Na3Mo2Br9 (Cm) by r2SCAN+rVV10 → maximum local magnetic moment 2.21 μB, saturation magnetisation μ_0M_s 0.17 T
CuFe3TiS4 (P-43m, no. 215) by r²SCAN → maximum local magnetic moment 2.98 μB, saturation magnetisation μ_0M_s 0.66 T, min(E_non-FM) − E_FM 6.5 meV per magnetic atom
Rh2MnGe (I4/mmm, no. 139) by GGA-PBE → maximum local magnetic moment 3.55 μB, saturation magnetisation μ_0M_s 0.00 T, Fermi-level spin polarization magnitude 0.0 %, min(E_non-FM) − E_FM -48 meV per magnetic atom; vs experiment: Rh2MnGe (L2_1, Fm-3m): saturation moment per atom = 1.07 μB
Rb2CrVCl6 (I4/mmm) by r2SCAN+rVV10 → maximum local magnetic moment 3.40 μB, saturation magnetisation μ_0M_s 0.00 T, min(E_non-FM) − E_FM -39.8 meV per magnetic atom
Nb3Mn8Al5 (I4/mmm, no. 139) by r²SCAN → maximum local magnetic moment 3.32 μB, saturation magnetisation μ_0M_s 1.09 T, Fermi-level spin polarization magnitude 13 %, min(E_non-FM) − E_FM 88 meV per magnetic atom
K2AgF6 (C2/m, no. 12) by HSE → maximum local magnetic moment 0.38 μB, saturation magnetisation μ_0M_s 0.00 T, min(E_non-FM) − E_FM -2 meV per magnetic atom
cesium manganese chloride (R-3m, no. 166) by r2SCAN+rVV10 → maximum local magnetic moment 4.40 μB, saturation magnetisation μ_0M_s 0.00 T, min(E_non-FM) − E_FM -48 meV per magnetic atom
FeCoP (P4_2/mmc, no. 131) by r²SCAN → maximum local magnetic moment 2.01 μB, saturation magnetisation μ_0M_s 0.00 T, Fermi-level spin polarization magnitude 0.0 %, min(E_non-FM) − E_FM -72 meV per magnetic atom
LiFePd2 (P4/mmm) by r²SCAN (remark: the magnetic order is undecided) → maximum local magnetic moment 3.46 μB, min(E_non-FM) − E_FM -1.6 meV per magnetic atom
LiAgMnS2 (Fdd2, no. 43) by BEEF-vdW → maximum local magnetic moment 4.01 μB, saturation magnetisation μ_0M_s 0.00 T, min(E_non-FM) − E_FM -142 meV per magnetic atom
Y3Co13B2 (P6/mmm, no. 191) by r²SCAN → maximum local magnetic moment 1.92 μB, saturation magnetisation μ_0M_s 0.88 T, Fermi-level spin polarization magnitude 67 %, min(E_non-FM) − E_FM 4 meV per magnetic atom
NiMn2Cr2Se6 (R-3, no. 148) by r²SCAN → maximum local magnetic moment 4.26 μB, saturation magnetisation μ_0M_s 0.76 T, min(E_non-FM) − E_FM -20 meV per magnetic atom
RbKFe2Se4 (C2, no. 5) by r²SCAN → maximum local magnetic moment 3.35 μB, saturation magnetisation μ_0M_s 0.00 T
Li2VCl4 (Cmmm) by GGA-PBE → maximum local magnetic moment 2.38 μB, saturation magnetisation μ_0M_s 0.00 T, min(E_non-FM) − E_FM -36 meV per magnetic atom
KFeI4 (I222, no. 23) by r2SCAN+rVV10 → maximum local magnetic moment 3.71 μB, saturation magnetisation μ_0M_s 0.00 T, min(E_non-FM) − E_FM -1 meV per magnetic atom
CuCoF6 (Imma, no. 74) by r2SCAN+U → maximum local magnetic moment 3.12 μB, saturation magnetisation μ_0M_s 0.00 T, min(E_non-FM) − E_FM -108 meV per magnetic atom